Task: estimate the MACE-MPA-0 (machine-learned potential) result for Al3 Ga2 O8 [C2/m, No. 12].
Answer: formation enthalpy -2.54 eV per atom